Calculated properties

compound & space group & case & theory & remark & result & experiment \\
\hline
Ge2Si3C3 & Pm & - & DFT (PBEsol) & - & density of states within about 0.2 eV of the Fermi level 0.169 states/eV per atom & - \\
tetragonal NiCuTe & P4/nmm, No. 129 & - & DFT (LDA) & - & density of states within about 0.2 eV of the Fermi level 0.454 states/eV per atom & - \\
orthorhombic Bi2OS2 & Ibam, No. 72 & - & DFT (r2SCAN) & - & lowest optical phonon at the zone centre (negative if imaginary) -81.21 cm⁻¹; mean electronic relative permittivity 10.77; long-wavelength refractive index (mean over directions) 3.282 & - \\
cubic Ba2TiMnO6 & Fm-3m, No. 225 & keeping the Ba2ZrMnO6 lattice & hybrid DFT (HSE06) & - & net moment 0.30 μB/atom & - \\
tetragonal CaMo2O4 & I4_1/amd, No. 141 & uniaxial strain ε = +2.4% along [100] & hybrid DFT (HSE06) & - & net moment 0.00 μB/atom & - \\
orthorhombic Fe2Rh4SnPb & Cmmm, No. 65 & - & DFT (r2SCAN) & - & density 11.53 g/cm³; mean distance to the nearest neighbour 2.723 Å; lattice constant a 5.874 Å; lattice constant b 7.080 Å; lattice constant c 5.884 Å; mean distance from Sn to its 12 nearest neighbours 2.790 Å & - \\
monoclinic HfZrS2Se2 & Cm, No. 8 & uniaxial [010] strain of +3%, laterally clamped & HSE06+D3 & - & lowest optical phonon at the zone centre (negative if imaginary) 61.04 cm⁻¹ & - \\
monoclinic ScAsSe3 & P2_1/m, No. 11 & - & PET-OMAD-S (machine-learned potential) & - & energy of formation -0.89 eV/atom & - \\
monoclinic Sc6In3P2N & C2/m, No. 12 & - & DFT (r2SCAN) & - & energy of formation -1.13 eV/atom & - \\
Mg7Se6Te & R3m & - & DFT (PBEsol) & - & volume 27.1 Å³/atom & - \\
monoclinic BiSb3S4F4 & Pm, No. 6 & - & DFT (LDA) & - & energy of formation -1.26 eV/atom & - \\
trigonal HgAlSI & P3m1, No. 156 & - & PET-MAD-S 1.6+D3(BJ) (machine-learned potential) & - & volume 29.1 Å³/atom & - \\
rhombohedral ThNF (thorium nitride fluoride) & R-3m, No. 166 & biaxially strained by +0.75% in the (0001) plane & DFT (PBEsol) & - & lowest optical phonon at the zone centre (negative if imaginary) 99.35 cm⁻¹ & - \\
HfZr2C & Cmmm & - & DFT (LDA) & - & calculated band gap 0.00 eV & - \\
rhombohedral CsRb2SbF6 & R3, No. 146 & - & PBEsol+D3 & - & energy of formation -2.88 eV/atom & - \\
Y6MoO12 & R-3 & +4.5% shear strain between [11-20] and [1-100] & DFT (PBEsol) & - & lowest optical phonon at the zone centre (negative if imaginary) 104.0 cm⁻¹; mean electronic relative permittivity 4.919; long-wavelength refractive index (mean over directions) 2.218 & - \\
rock-salt magnesium selenide & Fm-3m, No. 225 & - & DFT (r2SCAN) & - & lattice constant a 5.464 Å; density 4.204 g/cm³; mean distance to the nearest neighbour 2.732 Å; mean distance from Se to its 6 nearest neighbours 2.732 Å & a = 5.462 Å (rock salt), density = 4.2 g/cm³ (rock salt) \\
tetragonal RbKHgO2 & I4mm, No. 107 & - & AK13 & - & calculated smallest direct gap 3.541 eV & - \\
NiAuIn & Imma & - & AM05 & doubtful: it includes the strain energy of another functional's geometry & energy of formation -0.14 eV/atom & - \\
rhombohedral ordered ZrW0.5Mo1.5 & R-3m, No. 166 & - & EAM (force field) & - & bulk modulus 220 GPa & - \\
cubic Ru3Al & Fm-3m, No. 225 & keeping the Fe3Al lattice & DFT (PBEsol) & without LO-TO splitting & top optical phonon 422 cm-1 & - \\
tetragonal Mg2AgInSe4 & I-42m, No. 121 & - & DFT (PBEsol) & - & hole mass (harmonic mean over directions) 0.326 m_e; shear modulus (Hill average) 14.20 GPa; Young's modulus (Hill average) 38.92 GPa; elastic constant C11 62.26 GPa; elastic constant C12 46.03 GPa & - \\
tetragonal Sc8Zr2ZnHg & I4/mmm, No. 139 & uniaxial [110] strain of +2%, laterally clamped & HSE12s & - & calculated band gap 0.00 eV & - \\
trigonal Ti3MoCu2 & P-3m1, No. 164 & - & DFT (r2SCAN) & - & density 6.902 g/cm³; mean distance to the nearest neighbour 2.664 Å; lattice constant a 4.370 Å; lattice constant c 5.334 Å; mean distance from the Cu site to its 14 nearest neighbours 2.850 Å & - \\
SrAlGaGe2O8 & P3 & - & DFT (PBEsol) & - & shear modulus (Hill average) 24.89 GPa; Young's modulus (Hill average) 68.20 GPa; highest zone-centre vibration of the computed cell 1030 cm⁻¹; Poisson's ratio (Hill average) 0.370; longitudinal speed of sound in a polycrystal 5.540 km/s; transverse speed of sound in a polycrystal 2.518 km/s & - \\
cubic Ca2AlAsO6 & Fm-3m, No. 225 & keeping the Sr2AlAsO6 lattice & DFT (r2SCAN) & doubtful: two programs disagree under PBEsol & calculated smallest direct gap 2.218 eV & - \\
cubic TaW2 & Fd-3m, No. 227 & keeping the TaV2 lattice & hybrid DFT (HSE06) & - & calculated band gap 0.00 eV & - \\
tetragonal Hf2TaIr & P4/mmm, No. 123 & - & optPBE-vdW & - & density of states within about 0.2 eV of the Fermi level 0.893 states/eV per atom; mean Fermi velocity 3.792 10⁵ m/s & - \\
rhombohedral In3Al2N3As2 & R3m, No. 160 & - & r²SCAN-L & doubtful & density of states within about 0.2 eV of the Fermi level 0.099 states/eV per atom & - \\
trigonal MnBiSbO6 & P312, No. 149 & - & DFT (PBEsol) & doubtful & energy of formation -1.18 eV/atom & - \\
tetragonal Ta2Se & P4/nmm, No. 129 & uniaxial strain ε = -0.8% along [110] & rVV10 & without LO-TO splitting & top optical phonon 202 cm-1 & - \\
VMg3Se4 & P-43m & - & DFT (PBEsol) & - & elastic constant C44 5.52 GPa; largest spin moment on one atom 2.306 μB; Poisson's ratio (Hill average) 0.360; longitudinal speed of sound in a polycrystal 3.082 km/s; transverse speed of sound in a polycrystal 1.441 km/s; elastic Debye temperature 159.4 K & - \\